At the MACE-MPA-0 (machine-learned potential) level, As2Ni2U(100) (No. 129) (4.1 Å thick film) shows a surface energy of 0.73 J/m2.
At the PBEsol level, PoSn(110) (No. 216) (5.1 Å thick film) shows an electron affinity of 3.73 eV.
At the r²SCAN+rVV10 level, NiRh2Zn3 (No. 164) shows an energy of formation of -0.39 eV/atom.
According to HSE06, a neutral antimony vacancy (site 1 of 4) in Al2In5Sb7 (No. 1) (28-site supercell) has a calculated widest gap near the Fermi level of 0.301 eV and a calculated gap between filled and empty levels of 0.000 eV.
According to PBEsol, Bi substituting for Al (site 1 of 2) in D022 TaAl3 (I4/mmm) (1 in 27) has a density of states within about 0.4 eV of the Fermi level of 0.280 states/eV per atom.
According to r²SCAN, Pd substituting for Ag (site 3 of 3) in Ag2Cu (C2/m) (1 in 24) has a substitution energy of -0.27 eV.
At the HSE06+D3(BJ) level, Te substituting for Se in Hf2SnS5Se (P3m1) (1 in 4) shows a calculated widest gap near the Fermi level of 0.754 eV and a calculated gap between filled and empty levels of 0.754 eV.
According to HSE06, a neutral tin vacancy (next to 3 Rh) in IrMg4RhSn2 (No. 187) (32-site supercell) has a density of states within about 0.4 eV of the Fermi level of 0.364 states/eV per atom.
At the PET-MAD-S 1.6 (machine-learned potential) level, Ag6HgInMg4 (No. 10) shows a shear modulus (Hill average) of 21.09 GPa, a Young's modulus (Hill average) of 57.19 GPa, a Poisson's ratio (Hill average) of 0.356, a longitudinal speed of sound in a polycrystal of 3.436 km/s, a transverse speed of sound in a polycrystal of 1.626 km/s and an elastic Debye temperature of 206.4 K.
At the r²SCAN+rVV10 level, a chlorine substitutional on oxygen (6-fold site) in Fr3MnO4 (No. 44) (1 out of 16) shows a net spin moment of the cell of 9 μB and a largest spin moment on one atom of 2.312 μB.
At the SevenNet-0 (machine-learned potential) level, the (100) surface of Fe5Pt5Pd2 (C2/m) (12.1 Å film) shows a surface energy of 1.62 J/m2.
According to HSE06, ReSTe (No. 119) has a calculated widest gap near the Fermi level of 0.578 eV and a calculated gap between filled and empty levels of 0.578 eV.
According to r²SCAN+D3(BJ)-ATM, a two-dimensional crystal of PtSSe3Zr (No. 6) (3 ML) (remark: doubtful) has a mean electron mass of 0.58 m_e.
According to rev-vdW-DF2, a two-dimensional crystal of HfMoSe10Sn3 (No. 8) (1-layer slab) has a density of states within about 0.2 eV of the Fermi level of 0.253 states/eV per atom.
At the DSH level, Cl substituting for Br (5-fold site) in Li2MnBr4 (Cmmm) (1 in 16) shows a calculated widest gap near the Fermi level of 6.367 eV, a calculated gap between filled and empty levels of 6.367 eV, a net spin moment of the cell of 20 μB and a largest spin moment on one atom of 4.750 μB.
At the HSE06 level, a (0001) film of NbCo3 (about 14 Å thick, with Cu for the outermost Co) shows a density of states within about 0.2 eV of the Fermi level of 0.292 states/eV per atom, a spin polarisation near the Fermi level of -17.42 % and a largest spin moment on one atom of 1.242 μB.